We ran r2SCAN on RbPdAuCl4 [#2] and found that its D_calc is 4.52 g/cm3 and its cohesive energy is 2.95 eV atom⁻¹.

We ran r2SCAN on RbCdHfTaO6 [#11] and found that its cell volume per atom is 13 Å³/atom.

We ran r2SCAN on Sr2CuF6 [I4/mmm] and found that its D_calc is 4.86 g/cm3, its energy relative to the most stable decomposition products is 79 meV atom⁻¹ and its cohesive energy is 4.79 eV atom⁻¹. Experiment gives Sr2CuF6 (P-4b2) a density of 4.36 g/cm³ (X-ray density, X-ray powder diffraction).

When Mn3AsSe2 [#71] is calculated with r2SCAN (remark: the magnetic order is undecided), the largest atom-resolved magnetic moment is 4.28 μ_B, the magnetization is 0.00 T, the absolute DOS spin polarization at E_F is 0.0 % and the magnetic energy difference ΔE = E_other − E_FM (lowest-energy other order) is -4 meV per magnetic atom.

When Ta3Ni3SiB2 [#189] is calculated with r2SCAN, the D_calc is 12.12 g/cm3, the energy relative to the most stable decomposition products is 102 meV atom⁻¹, the cohesive energy is 6.70 eV atom⁻¹ and the DOS at E_F is 0.31 per eV per atom.

When KCrF4 [#123] is calculated with r2SCAN with spin-orbit coupling in second variation, the r2SCAN orbital moment on the atom with the largest magnetic moment is -0.029 μ_B.

We ran r2SCAN on K2MgSnO4 [#82] and found that its D_calc is 3.52 g/cm3, its energy relative to the most stable decomposition products is 48 meV atom⁻¹ and its cohesive energy is 4.29 eV atom⁻¹.

We ran HSE06 on TlPt2S3 [#164] and found that its computed band gap is 1.6 eV.

When UMo3C4 [Pm-3n] is calculated with PBE, the computed band gap is 0.0 eV.

We ran r2SCAN on MgIr3B2 [#191] and found that its D_calc is 13.14 g/cm3, its energy relative to the most stable decomposition products is 94 meV atom⁻¹, its cohesive energy is 6.25 eV atom⁻¹ and its DOS at E_F is 0.17 per eV per atom.

We ran r2SCAN on Ba2CuOsO6 [#139] and found that its total magnetic moment per atom is 0.3 μ_B/atom.

When ScHfAsTe [R3m] is calculated with r2SCAN, the bulk modulus B is 97 GPa.

When Mo2Tc3N3 [P-6m2] is calculated with r2SCAN, the computed band gap is 0.0 eV.

We ran PBEsol on NiPt3 [#123] and found that its D_calc is 19.18 g/cm3 and its DOS at E_F is 1.41 per eV per atom.

We ran r2SCAN on LiMn2Ir4Si2 [#139] and found that its cell volume per atom is 15 Å³/atom.

When K2CoMo3O11 [#15] is calculated with r2SCAN+U, the largest atom-resolved magnetic moment is 2.58 μ_B, the magnetization is 0.00 T and the magnetic energy difference ΔE = E_other − E_FM (lowest-energy other order) is -14 meV per magnetic atom.